Calculated properties

formula; space group; theory; result
Sr₃Mn₂WO₉; P6₃mc, no. 186; DFT-r2SCAN; magnetic moment 0.53 μB per atom
Hf₂TaTiSi₄; Pm, no. 6; DFT-PBEsol; heat of formation -0.77 eV/atom